ordered Zn0.25Hg0.25Cd0.5Te (C2, No. 5) by GGA-PBEsol => energy of mixing from ZnCdTe2 and HgCdTe2 in the I-42d structure 2.022 meV/atom